tetragonal Pd9Au2Sb (P4/mmm), recoil-free γ-ray resonance absorption by gold-197 / r2SCAN / quadrupole splitting (Au): 0.20 mm/s / field gradient Vzz (Au): 1.90 ×10²¹ V/m² / field gradient's asymmetry (Au): 0.00
tetragonal V5WRu4 (P4/mmm) / r2SCAN + SOC / orbital moments (spins along c, W): -0.005 μB / orbital moments (spins along a, W): -0.005 μB
HgO2 (Pbca) / r2SCAN+rVV10 / field gradient Vzz (Hg): -42.3 ×10²¹ V/m² / field gradient's asymmetry (Hg): 0.20 / quadrupole coupling size (Hg): 396 MHz / highest NQR line (Hg): 199 MHz
InAs–In0.3125Ga0.6875As0.3125Sb0.6875 heterointerface on a (001) InAs substrate / HSE06 + SOC / electron barrier from the first layer into the second: 0.526 eV / calculated second layer's gap: 0.342 eV
tetragonal YNb2Fe2 (I4/mmm) / r2SCAN + SOC / magnetic anisotropy constant: 0.15 MJ/m³ / magnetic anisotropy energy: 0.042 meV per magnetic atom
In0.1875Al0.8125N–In0.0625Al0.5Ga0.4375N heterointerface on a (0001) GaN substrate / HSE06 + SOC (remark: the electron barrier from the first layer into the second missed its lab check) / electron barrier from the first layer into the second: 0.030 eV / calculated first layer's gap: 3.908 eV
rhombohedral Mg2Co3Ni (R-3m) / r2SCAN + SOC / magnetic anisotropy constant: 1.89 MJ/m³ / magnetic anisotropy energy: 0.23 meV per magnetic atom / magnetic anisotropy field: 6.2 T / magnetic hardness parameter: 2.00 / bound on the energy product: 118 kJ/m³
cubic Ca8PN4 (F-43m) / r2SCAN / formation energy: -0.95 eV per atom
orthorhombic CeIrSi2 (Cmcm), recoil-free γ-ray resonance absorption by iridium-193 / r2SCAN / quadrupole splitting (Ir): -0.65 mm/s / field gradient Vzz (Ir): -3.80 ×10²¹ V/m² / field gradient's asymmetry (Ir): 0.85
trigonal Y2CuAuGe2 (P3m1), recoil-free γ-ray resonance absorption by gold-197 / r2SCAN / quadrupole splitting (Au): 3.07 mm/s / field gradient Vzz (Au): 28.9 ×10²¹ V/m² / field gradient's asymmetry (Au): 0.00
hexagonal La3CuSnS7 (P6_3) / r2SCAN + SOC / undoped conductivity over relaxation time (a, 900 K): 1.2e-05 ×10¹⁸ per Ω m s / undoped conductivity over relaxation time (c, 900 K): 3.3e-05 ×10¹⁸ per Ω m s
Pm-3n Nb3Pt(110) on P3121 GeO2(10-11) / r2SCAN+rVV10 / interface dipole: -0.05 eV
rhombohedral CaBi2HfO6 (R3) / r2SCAN / rms displacement along one axis at 298 K (Ca): 0.086 Å / rms displacement along one axis at 298 K (Bi): 0.091 Å / rms displacement along one axis at 298 K (Hf): 0.075 Å / rms displacement along one axis at 298 K (O): 0.099 Å
monoclinic Cu2Nb8O21 (C2/m) / r2SCAN + SOC (remark: The undoped crystal's own electrons and holes change the coefficient by 10 μV/K or more up to 10¹⁸ per cm³ at 600 K and up to 10¹⁹ at 900 K, and the second set's often at heavier doping and lower temperature too. Those values, of which some even have their sign reversed, hang on the gap, and on giving electrons and holes the same relaxation time. r2SCAN usually makes a gap too narrow. HSE06 gives these bands a gap of 2.09 eV; The holes are so heavy that they may hop rather than move in bands, which the calculation assumes) / undoped Seebeck coefficient (second, 900 K): -21 μV/K / undoped Seebeck coefficient (third, 600 K): -43 μV/K
tetragonal Zr3Mn2Ga (P4/mmm) / r2SCAN / Neel temperature: 807 K / mean field temperature: 985 K / Curie Weiss temperature: 609 K / magnon bandwidth: 227 meV / fastest magnon speed: 37 km/s / slowest magnon speed: 27 km/s
PbSe(100) (Fm-3m)/Ba2CaWO6(110) (I4/m) heterointerface / r2SCAN+rVV10 with HSE06 band edges (remark: this method missed its lab check) / conduction offset (film less substrate): -0.91 eV